When monoclinic Sr5FeTi4O15 (C2/m, #12) is calculated with HSE, the calculated bandgap is 1.77 eV.
We ran HSE on K4Al3Si3O12Cl sodalite and found that its calculated bandgap is 6.30 eV.
We ran r²SCAN on monoclinic La4Co2Zn3 (P2/m, #10) and found that its calculated bandgap is 0.00 eV.
We ran HSE on monoclinic Rb2ReF7 (C2/c, #15) and found that its calculated bandgap is 3.65 eV.